LAK on r2SCAN geometries run on amorphous Ga-Zn oxide (Ga:Zn = 5:1), O atom (neighbours Ga at 1.82 Å (which has 4 O), Ga at 1.84 Å (5 O), Ga at 2.31 Å (5 O); 3.41 Å from the defect) at an O vacancy holding one H (charge +1; as H on metal; the missing O was bonded to 3 Ga; nearest metals Ga at 1.6 Å, Ga at 1.9 Å, Ga at 2.3 Å, Ga at 3.2 Å and Ga at 3.6 Å) (remark: such values missed their lab check; a learned potential made the glass; includes a lasting rearrangement of the glass) finished: quadrupole coupling C_Q of ¹⁷O = 5.26 MHz, field-gradient asymmetry η = 0.42